Computed values

1. amorphous InGaZnO4 (cooled at 3 K/ps), O atom (bonded to 2 In, 1 Ga and 1 Zn; 3.07 Å from the defect) at an O vacancy holding two H (charge 0; as two H on metals; the missing O was bonded to 2 In and 1 Ga; nearest metals Ga at 1.9 Å, In at 2.0 Å, In at 2.5 Å, Zn at 3.1 Å and Ga at 3.4 Å): HSE06 on r2SCAN geometries (remark: such values missed their lab check; a learned potential made the glass) ¹⁷O quadrupole coupling constant (C_Q) -2.06 MHz